Computed values

crystal & functional & result \\
\hline
cubic HfRu(110) grown on tetragonal ZnF2(110), coincidence cell 4 & r2SCAN+rVV10 & shortest interatomic distance across the interface 2.19 Å; interfacial dipole shift -0.461 eV \\
cubic TiW(100) [bcc (100)] grown on cubic CdF2(111), coincidence cell 2 & r2SCAN+rVV10 & shortest interatomic distance across the interface 1.87 Å; interfacial dipole shift -0.929 eV \\
Fm-3m Ag(100) on F-43m ZnTe(100) & r2SCAN+rVV10 & shortest interatomic distance across the interface 2.60 Å; interfacial dipole shift -0.0771 eV \\
Pm-3m TmAu(110) on Ia-3 In2O3(110) & r2SCAN+rVV10 & shortest interatomic distance across the interface 2.06 Å; interfacial dipole shift -0.627 eV \\
P21/c MoO2(010) on Pnma SnSe(100) & r2SCAN+rVV10 & shortest interatomic distance across the interface 2.66 Å; interfacial dipole shift 1.48 eV \\
CsCl-type HoRh(110) grown on cubic CdF2(110), coincidence cell 2 & r2SCAN+rVV10 & shortest interatomic distance across the interface 2.17 Å; interfacial dipole shift 0.0877 eV \\
α-W(111) grown on hexagonal BN(0001) & r2SCAN+rVV10 & shortest interatomic distance across the interface 2.38 Å; interfacial dipole shift 1.01 eV \\
Im-3m Fe(110) on Fm-3m CaO(100) & r2SCAN+rVV10 & shortest interatomic distance across the interface 2.04 Å; interfacial dipole shift 3.25 eV \\
cubic ScS(100) grown on rhombohedral GeTe(11-20) & r2SCAN+rVV10 & shortest interatomic distance across the interface 2.86 Å; interfacial dipole shift -1.64 eV \\
Cmce Ga(001) on F-43m GaP(110), fit 2 & r2SCAN+rVV10 & shortest interatomic distance across the interface 2.35 Å; interfacial dipole shift -0.843 eV \\
cubic GaP(100) grown on kesterite-type Cu2ZnSnS4(100) & r2SCAN+rVV10 & shortest interatomic distance across the interface 2.22 Å \\
pyrite-type PdAs2(100) grown on cubic BaSnO3(110), coincidence cell 3 & r2SCAN+rVV10 & shortest interatomic distance across the interface 1.84 Å; interfacial dipole shift 0.689 eV \\